We ran PBE on the HgZnSeTe (11$\bar{2}$0) surface (R3m) (6.6 Å thin film) and found that its mean NN distance is 2.571 angstrom, its extent of the slab's atomic coordinates along the surface normal is 5.104 angstrom and its min. internuclear distance is 2.456 angstrom. When Al5PAs4 (Imm2) is calculated with PBEsol, the length of lattice vector a is 3.992 angstrom, the lattice parameter b is 19.95 angstrom, the c lattice constant is 5.637 angstrom, the ρ$_{calc}$ is 3.444 g/cm3, the mean NN distance is 2.426 angstrom and the min. internuclear distance is 2.379 angstrom. We ran PET-OMat-S (machine-learned potential) on the InGaPAs (11$\bar{2}$0) surface (R3m) (12.4 Å thin film) and found that its surface energy σ is 0.6 J m-2. We ran PBEsol on the D019 YAl$_3$ (0001) surface (P6$_3$/mmc) (4.6 Å thin film) and found that its E$_{vac}$ − E$_F$ is 3.7 eV. When a nanosheet of In$_3$GaTe$_2$SeS is calculated with PBE+D3(BJ), the EA is 4.4 eV. When a nanosheet of ordered AlTe$_{0.5}$Se$_{0.5}$ is calculated with PBEsol (remark: doubtful), the VBM depth below vacuum is 5.4 eV. We ran PBEsol on Pb$_2$MoWO$_8$ (I$\bar{4}$) and found that its electron band mass is 1.10 m_0. When the B$_3$N$_2$P (100) surface (Imm2) (6.9 Å thin film) is calculated with HSE06@PBE, the calculated band gap E$_g$ is 2.6 eV.